Simulation summary

crystal, space group, case, functional, work function φ [eV]
Ti4TaC3N2, I4/mmm, (110) surface, r²SCAN, 3.34
Pb2Sc5Zr2N6, P63/mmc, (0001) surface, r²SCAN+rVV10, 4.77
Pd₇B₄, #15, (111) slab, r²SCAN, 4.77
Ti6Sn3C4, P-6m2, (0001) surface, r²SCAN, 4.99
SrNi₂Ge₂, #139, "(105) slab, ISPIN = 1", GGA-PBEsol, 3.36
Sc₅O₇, #12, (101) slab, r²SCAN+rVV10, 2.75
orthorhombic TiNiSi, -, "(112) slab, ISPIN = 1", r²SCAN, 4.49
Pd5Ag4Al, Cmmm, (151) surface, r²SCAN, 4.70